First-principles data

Sr on Hf's site next to W on Hf's site in monoclinic HfO2 [P21/c] (charge -2, spin 1, about C1 symmetry, nucleus: Hf with 7 O at 2.06 to 2.26 Å, 3.4 Å from the atom with the most spin) was studied in HSE (remark: hardly checked against measurements for such a metal; the isotropic part lacks core polarization), where its Hf-177 isotropic HFCC equals 6.32 MHz and its axial part (A∥ − A_iso)/2 of the ¹⁷⁷Hf hyperfine tensor equals -0.20 MHz.